At the PBEsol level, monoclinic Si3C2Ge (Cm, monoclinic) shows a formation energy of 0.12 eV per atom. At the PBEsol level, CaF2-type FeSi2 shows a formation energy of -0.35 eV per atom. As measured, FeSi2 (β-lebeauite, Cmce) has a formation enthalpy of -19.4 kcal/mol (298 K). According to PBE+U, orthorhombic Mn3Sn3SiO8 (Cmc21, orthorhombic) has a formation energy of -1.87 eV per atom. According to PET-OMat-S (machine-learned potential), tetragonal CsRe2P2 (I4/mmm, tetragonal) has a formation energy of -0.21 eV per atom.